Simulation summary

We ran HSE06 on r²SCAN+rVV10 geometries on GaSe multilayer (N = 4) with stacking sequence (AbbA)(BaaB)(AccA)(CaaC) (bottom-up stacking notation, uppercase anions) (remark: not checked against measurements) and found that its avg. ESP at layer 2 atoms minus avg. ESP at layer 1 atoms (bottom-up numbering) is 9.0 mV, its avg. ESP at layer 3 atoms minus avg. ESP at layer 2 atoms (bottom-up numbering) is -16.1 mV and its avg. ESP at layer 4 atoms minus avg. ESP at layer 3 atoms (bottom-up numbering) is -8.6 mV.